Computed values

GaB4As5 [C2], H_i by r2SCAN+rVV10, against HSE06's band edges => min(ET − EV, EC − ET) for the deepest defect level 0.53 eV, donor CTL below the CB minimum 1.23 eV, defect acceptor level above the valence band edge 0.53 eV, ΔE_form(H_i, q = +1) at the VBM 1.88 eV
titanium aluminum germanide TiAl2Ge [Cmcm], (111) facet by DFT-r2SCAN => workfunction 4.2 eV
InI [Cmcm] by DFT-HSE06 => calculated Eg^dir 1.63 eV, calculated electronic band gap Eg with SOC included 1.55 eV
vanadium rhenium nitride V3Re4N6 [P-6m2] by DFT-PBEsol => formation energy -0.7 eV per atom
silver tantalum oxide Ag3TaO4 [I-43m], (110) facet by DFT-r2SCAN (remark: perhaps lowered by a distortion) => specific surface energy 0.6 J m⁻²
InAl3P4 [Pmc21] by evGW0 from r2SCAN => lowest direct quasiparticle bandgap at the evGW₀ level 2.97 eV
BSe [P63mc] by HSE06+D3 => formation energy -0.2 eV per atom
hafnium molybdenum nitride Hf11MoN16 [P2] by r2SCANh => total magnetic moment per atom 0.0 μ_B/atom